DFT results

| Compound | Space group | Theory | Result |
|---|---|---|---|
| trigonal Zr2S3 | P-31c, no. 163 | r2SCAN | electrons per atom (filled shells, Zr 4d) 2.9; electrons per atom (filled shells, S 3p) 4.6; band centre from the Fermi level (filled shells, S 3p) -4.41 eV |
| KTP-type RbSnO(AsO4) | - | r2SCAN | electrons per atom (filled shells, As 4s) 0.5; band centre from the valence band top (filled shells, As 4s) -8.80 eV; electrons per atom (filled shells, As 4p) 1.2; band centre from the valence band top (filled shells, As 4p) -4.84 eV; electrons per atom (filled shells, O 2p) 5.0; band centre from the valence band top (filled shells, O 2p) -2.31 eV |
| La2MgNi3Ge4 | P-4m2 | r2SCAN | electrons per atom (filled shells, Ge 4s) 1.4; band centre from the Fermi level (filled shells, Ge 4s) -8.68 eV; electrons per atom (filled shells, Ge 4p) 3.1; band centre from the Fermi level (filled shells, Ge 4p) -2.85 eV |
| orthorhombic Pt3Ag7 | Amm2, no. 38 | r2SCAN | electrons per atom (filled shells, Pt 5d) 9.3; band centre from the Fermi level (filled shells, Pt 5d) -2.29 eV; electrons per atom (filled shells, Ag 4d) 9.8; band centre from the Fermi level (filled shells, Ag 4d) -4.54 eV |
| orthorhombic Ba2Ti2O5 | Imma, no. 74 | r2SCAN+U | electrons per atom (filled shells, Ba 5p) 5.9; band centre from the Fermi level (filled shells, Ba 5p) -13.35 eV; electrons per atom (filled shells, Ti 3d) 2.2; band centre from the Fermi level (filled shells, Ti 3d) -4.17 eV; electrons per atom (filled shells, O 2p) 5.1; band centre from the Fermi level (filled shells, O 2p) -4.88 eV |
| monoclinic C14H14N4O7 | P21, no. 4 | r2SCAN+rVV10 | electrons per atom (filled shells, C 2p) 2.6; band centre from the valence band top (filled shells, C 2p) -5.62 eV; electrons per atom (filled shells, H 1s) 0.6; band centre from the valence band top (filled shells, H 1s) -5.90 eV; electrons per atom (filled shells, O 2p) 4.4; band centre from the valence band top (filled shells, O 2p) -4.09 eV |
| rhombohedral BaSrCoWO6 | R3m, no. 160 | r2SCAN+U | electrons per atom (filled shells, O 2p) 5.1; band centre from the valence band top (filled shells, O 2p) -2.83 eV |
| triclinic Cs3Mn3V4O16 | P-1, no. 2 | r2SCAN+U | electrons per atom (filled shells, Cs 5p) 6.0; band centre from the valence band top (filled shells, Cs 5p) -7.06 eV; electrons per atom (filled shells, Mn 3d) 4.9; band centre from the valence band top (filled shells, Mn 3d) -3.81 eV; electrons per atom (filled shells, V 3d) 2.9; band centre from the valence band top (filled shells, V 3d) -4.08 eV |
| rhombohedral Ru2Pt3 | R-3m, no. 166 | r2SCAN | electrons per atom (filled shells, Ru 4d) 7.1; band centre from the Fermi level (filled shells, Ru 4d) -3.18 eV; electrons per atom (filled shells, Pt 5d) 8.9; band centre from the Fermi level (filled shells, Pt 5d) -3.61 eV |
| cubic PdPtCu2 | Fm-3m, no. 225 | r2SCAN | electrons per atom (filled shells, Pd 4d) 9.5; band centre from the Fermi level (filled shells, Pd 4d) -2.45 eV; electrons per atom (filled shells, Pt 5d) 9.2; band centre from the Fermi level (filled shells, Pt 5d) -2.64 eV; electrons per atom (filled shells, Cu 3d) 9.7; band centre from the Fermi level (filled shells, Cu 3d) -2.11 eV |
| CaPtPb | Pnma | r2SCAN | electrons per atom (filled shells, Pt 5d) 9.2; band centre from the Fermi level (filled shells, Pt 5d) -3.01 eV; electrons per atom (filled shells, Pb 6s) 1.7; band centre from the Fermi level (filled shells, Pb 6s) -8.93 eV; electrons per atom (filled shells, Pb 6p) 3.1; band centre from the Fermi level (filled shells, Pb 6p) -2.81 eV |
| monoclinic Zr5Ti7O24 | P2, no. 3 | r2SCAN | electrons per atom (filled shells, Zr 4d) 1.7; band centre from the valence band top (filled shells, Zr 4d) -3.31 eV; electrons per atom (filled shells, Ti 3d) 1.9; band centre from the valence band top (filled shells, Ti 3d) -3.15 eV; electrons per atom (filled shells, O 2p) 4.9; band centre from the valence band top (filled shells, O 2p) -2.32 eV |
| HfTiSe4 | P2/m | r2SCAN+rVV10 | electrons per atom (filled shells, Hf 5d) 2.7; electrons per atom (filled shells, Ti 3d) 2.6; band centre from the valence band top (filled shells, Ti 3d) -3.00 eV; electrons per atom (filled shells, Se 4p) 4.5; band centre from the valence band top (filled shells, Se 4p) -2.93 eV |
| orthorhombic La4Co2Ag | Cmcm, no. 63 | r2SCAN | electrons per atom (filled shells, La 5d) 2.3; band centre from the Fermi level (filled shells, La 5d) -1.71 eV; electrons per atom (filled shells, La 4f) 0.2; band centre from the Fermi level (filled shells, La 4f) -1.44 eV; electrons per atom (filled shells, Co 3d) 7.9; band centre from the Fermi level (filled shells, Co 3d) -1.77 eV |
| orthorhombic SrCuAs2 | Cmcm, no. 63 | r2SCAN | electrons per atom (filled shells, Cu 3d) 9.7; band centre from the Fermi level (filled shells, Cu 3d) -3.32 eV; electrons per atom (filled shells, As 4s) 1.8; band centre from the Fermi level (filled shells, As 4s) -11.02 eV; electrons per atom (filled shells, As 4p) 4.0; band centre from the Fermi level (filled shells, As 4p) -3.22 eV |
| orthorhombic LaCo2B6 | Immm, no. 71 | r2SCAN | electrons per atom (filled shells, La 5d) 2.0; band centre from the Fermi level (filled shells, La 5d) -4.60 eV; electrons per atom (filled shells, La 4f) 0.3; band centre from the Fermi level (filled shells, La 4f) -2.19 eV; electrons per atom (filled shells, Co 3d) 7.8; band centre from the Fermi level (filled shells, Co 3d) -2.48 eV |
| LaPtCuSi2 | I-4m2 | r2SCAN | electrons per atom (filled shells, La 5d) 2.3; band centre from the Fermi level (filled shells, La 5d) -2.79 eV; electrons per atom (filled shells, La 4f) 0.2; band centre from the Fermi level (filled shells, La 4f) -2.25 eV; electrons per atom (filled shells, Pt 5d) 9.0; band centre from the Fermi level (filled shells, Pt 5d) -4.00 eV |
| tetragonal CrNi15Sb4 | P4/mmm, no. 123 | r2SCAN | electrons per atom (filled shells, Sb 5p) 3.6; band centre from the Fermi level (filled shells, Sb 5p) -5.50 eV |
| Rb2PbBe2F8 | R-3m | r2SCAN | electrons per atom (filled shells, F 2p) 5.7; band centre from the valence band top (filled shells, F 2p) -1.96 eV |
| Na3Pa2NbN6 | C2/m | r2SCAN | electrons per atom (filled shells, Pa 6d) 1.9; band centre from the valence band top (filled shells, Pa 6d) -2.91 eV; electrons per atom (filled shells, Pa 5f) 1.6; band centre from the valence band top (filled shells, Pa 5f) -1.45 eV; electrons per atom (filled shells, Nb 4d) 3.0; band centre from the valence band top (filled shells, Nb 4d) -2.97 eV |
| tetragonal Ba2Pd4ZnGa3 | P-4m2, no. 115 | r2SCAN | electrons per atom (filled shells, Ga 4s) 1.4; band centre from the Fermi level (filled shells, Ga 4s) -6.28 eV; electrons per atom (filled shells, Ga 4p) 2.3; band centre from the Fermi level (filled shells, Ga 4p) -2.56 eV |
| LiPuO2(PO4) | P-1 | r2SCAN+U | electrons per atom (filled shells, Pu 6d) 1.5; band centre from the valence band top (filled shells, Pu 6d) -3.75 eV; electrons per atom (filled shells, Pu 5f) 4.8; band centre from the valence band top (filled shells, Pu 5f) -1.84 eV; electrons per atom (filled shells, P 3p) 1.0; band centre from the valence band top (filled shells, P 3p) -4.81 eV |
| orthorhombic NiRu2Ga3 | Cmmm, no. 65 | r2SCAN | electrons per atom (filled shells, Ni 3d) 8.9; band centre from the Fermi level (filled shells, Ni 3d) -1.83 eV; electrons per atom (filled shells, Ru 4d) 7.5; band centre from the Fermi level (filled shells, Ru 4d) -2.37 eV; electrons per atom (filled shells, Ga 4s) 1.0; band centre from the Fermi level (filled shells, Ga 4s) -7.69 eV |
| orthorhombic CuSi | Immm, no. 71 | r2SCAN | electrons per atom (filled shells, Cu 3d) 9.7; band centre from the Fermi level (filled shells, Cu 3d) -4.13 eV; electrons per atom (filled shells, Si 3p) 3.1; band centre from the Fermi level (filled shells, Si 3p) -4.50 eV |